Simulation summary

Task: estimate the BEEF-vdW result for V_{Sn}^{0} in Ni1 Pt1 Sc1 Sn1 [F-43m, No. 216] (32-atom cell, from the pure elements) (remark: doubtful: it includes the strain energy of another functional's geometry).
Answer: defect formation energy 2.04 eV

Q: What does DFT-r2SCAN give for a neutral Zr-on-Sc antisite (9-fold site) in Sc2Zr2BiAs [I4mm] (30-atom cell, from the pure elements)?
A: The defect formation energy is 0.21 eV.